Within AM05, KSrSb [P4/nmm] is found to have a calculated minimum direct band gap of 1.285 eV.

Within HSE06, tetragonal calcium titanate (+1.5% strain along the [110] axis, no transverse cell relaxation) is found to have a calculated minimum direct band gap of 3.790 eV, a strain energy per atom of 2.526 meV atom⁻¹ and an axial stress under uniaxial loading (tensile positive) of 4.845 GPa. When unstrained CaTiO3 (orthorhombic perovskite, Pnma) is measured, the smallest direct gap is 3.5 eV (Gamma-Gamma, approximate).